Computed values

| formula | system | method | remark | CQ(¹⁷O) [MHz] | local spin population from Voronoi analysis [electrons] |
|---|---|---|---|---|---|
| alpha-aluminium oxide | Si-Ga pair (Si_Al–Ga_Al), charge 0, spin 1/2, about C3 symmetry, nucleus: O with 1 Si at 1.81 Å and 2 Al at 1.83 to 1.88 Å, 2.36 Å from the atom with the most spin, mean of 3 alike | r2SCAN on HSE06 geometries | this charge is never the stable one | 3.58 | 0.037 |